transition-state theory on optB88-vdW//r²SCAN+rVV10 predicts that pyridine adsorbed on amorphous Si3N4 with surface densities of 4.3 NH2 and 4.3 NH per nm² (1.16 nm² cell) (remark: not checked against measurements; one patch of a glass that a learned potential made; the slab has a lower form) has an Arrhenius activation energy Ea,des for desorption of the intact molecule, T = 250 °C of 0.63 eV, a log10 k_des (k_des in s⁻¹) for desorption of the intact molecule at 150 °C of 9.5, a log10 k_des (k_des in s⁻¹) for desorption of the intact molecule at 250 °C of 10.9, a log10 k_des (k_des in s⁻¹) for desorption of the intact molecule at 350 °C of 11.9 and a log10 k_des (k_des in s⁻¹) for desorption of the intact molecule at 450 °C of 12.6.
transition-state theory on HSE06-D3(BJ)//r²SCAN+rVV10 predicts that bis(ethylcyclopentadienyl)ruthenium adsorbed on a full inhibitor layer of 1,3-diisopropylimidazol-2-ylidene (bound by IiPr + H* → C9H17N2*; 0.7 per nm²) on methyl-terminated amorphous SiO2 with residual OH (2.8 Si-CH3 and 1.4 OH per nm²), a model of SiOCH (1.45 nm² cell) (remark: not checked against measurements; one patch of a glass that a learned potential made; the slab may have a lower form; with estimated vibrations) has an Arrhenius activation energy Ea,des for desorption of the intact molecule, T = 250 °C of 0.78 eV, a log10 k_des (k_des in s⁻¹) for desorption of the intact molecule at 150 °C of 8.9, a log10 k_des (k_des in s⁻¹) for desorption of the intact molecule at 250 °C of 10.7 and a log10 k_des (k_des in s⁻¹) for desorption of the intact molecule at 350 °C of 11.9.
transition-state theory on optB88-vdW//r²SCAN+rVV10 predicts that aniline adsorbed on W(110) with a (2×1) overlayer of 0.5 ML O in threefold hollow sites (1.13 nm² cell) (remark: not checked against measurements) has an Arrhenius activation energy Ea,des for desorption of the intact molecule, T = 250 °C of 1.18 eV, a log10 k_des (k_des in s⁻¹) for desorption of the intact molecule at 150 °C of 3.9, a log10 k_des (k_des in s⁻¹) for desorption of the intact molecule at 250 °C of 6.6, a log10 k_des (k_des in s⁻¹) for desorption of the intact molecule at 350 °C of 8.4 and a log10 k_des (k_des in s⁻¹) for desorption of the intact molecule at 450 °C of 9.7.
transition-state theory on r²SCAN+rVV10 predicts that tricarbonyl(1,3-cyclohexadiene)ruthenium adsorbed on a full inhibitor layer of trimethoxy(propyl)silane (bound by Si(nPr)(OMe)3 → SiC6H15O3* + ½ H2; 1.9 per nm²) on bare ruthenium(0001) (1.57 nm² cell) (remark: not checked against measurements; it binds more strongly between the inhibitors; with estimated vibrations) has an Arrhenius activation energy Ea,des for desorption of the intact molecule, T = 250 °C of 0.59 eV, a log10 A (s⁻¹), molecular desorption, 250 °C of 18.1, a log10 k_des (k_des in s⁻¹) for desorption of the intact molecule at 150 °C of 11.0 and a log10 k_des (k_des in s⁻¹) for desorption of the intact molecule at 250 °C of 12.3.
transition-state theory on optB88-vdW//r²SCAN+rVV10 predicts that MoO2Cl2 adsorbed on a full inhibitor layer of acetic acid (bound by AcOH + OH* → C2H3O2* + H2O; 5.4 per nm²), less one molecule per cell, on a-Al2O3 with a surface OH coverage of 7.2 per nm² (1.11 nm² cell) (remark: not checked against measurements; one patch of a glass that a learned potential made; the reference layer relaxed to a lower form; the slab has a lower form; with estimated vibrations) has an Arrhenius activation energy Ea,des for desorption of the intact molecule, T = 400 °C of 1.13 eV, a log10 k_des (k_des in s⁻¹) for desorption of the intact molecule at 250 °C of 6.9, a log10 k_des (k_des in s⁻¹) for desorption of the intact molecule at 400 °C of 9.4 and a log10 k_des (k_des in s⁻¹) for desorption of the intact molecule at 550 °C of 10.9.
transition-state theory on ωB97M-V//r²SCAN+rVV10 predicts that Mo(C6H6)2 adsorbed on a-HfO2 with a surface OH coverage of 6.7 per nm² (1.19 nm² cell) (remark: not checked against measurements; a structure isn't fully relaxed; one patch of a glass that a learned potential made) has an Arrhenius activation energy Ea,des for desorption of the intact molecule, T = 250 °C of 1.16 eV, a log10 k_des (k_des in s⁻¹) for desorption of the intact molecule at 150 °C of 2.6, a log10 k_des (k_des in s⁻¹) for desorption of the intact molecule at 250 °C of 5.3, a log10 k_des (k_des in s⁻¹) for desorption of the intact molecule at 350 °C of 7.0 and a log10 k_des (k_des in s⁻¹) for desorption of the intact molecule at 450 °C of 8.3.
transition-state theory on optB88-vdW//r²SCAN+rVV10 predicts that benzoic acid adsorbed on clean TiN(100) surface (1.16 nm² cell) (remark: not checked against measurements) has an Arrhenius activation energy Ea,des for desorption of the intact molecule, T = 250 °C of 1.61 eV, a log10 k_des (k_des in s⁻¹) for desorption of the intact molecule at 150 °C of -0.6, a log10 k_des (k_des in s⁻¹) for desorption of the intact molecule at 250 °C of 3.1, a log10 k_des (k_des in s⁻¹) for desorption of the intact molecule at 350 °C of 5.5 and a log10 k_des (k_des in s⁻¹) for desorption of the intact molecule at 450 °C of 7.3.